First-principles data

At the optB88-vdW on rev-vdW-DF2 geometries level, an ordered monolayer of the phosphonic acid C4H11O3P (R-PO(OH)2 → RPO3H* + H*, R = butyl, H* on a surface anion) on uncoated rutile-phase GeO₂(110) (grafting density 4.2 molecules/nm², 3 per simulation cell) (remark: not checked against measurements; sensitive to the slab's thickness; not every molecule is bonded to the surface; protons moved, so the layer isn't quite the equation's product) shows a SAM formation energy per molecule vs the unfunctionalized surface and gas-phase precursor (negative if exothermic) of -2.90 eV.